bare C54-TiSi2(001), surface Ti atom (bonded to 8 Si, and to O of the adsorbate; level with the adsorbate-free surface's top heavy atom; one of 2 alike) beside intact adsorbed acetylacetone (enol), coverage 0.64 per nm²
functional: PBEsol ΔSCF on r2SCAN+rVV10 geometries
remark: its lab check passed, but had no case like this; the thin slab distorts; the surface is metastable, as it has a lower form
binding energy offset of the titanium 2p3/2 photoemission peak from the substrate's own peak: 0.65 eV

TiN(111) with a mixed O/OH termination (O:OH = 2:1) filling all sites of the next N layer, surface Ti atom (bonded to 3 O, and to O and 2 Cl of the adsorbate; 1.1 Å above the adsorbate-free surface's top heavy atom) beside intact adsorbed MoOCl4, surface coverage 1.08 nm⁻²
functional: RPBE ΔSCF on r2SCAN+rVV10 geometries
remark: its lab check passed, but had no case like this; an idealized termination; a bond of the surface opens
binding energy offset of the titanium 2p3/2 photoemission peak from the substrate's own peak: 0.25 eV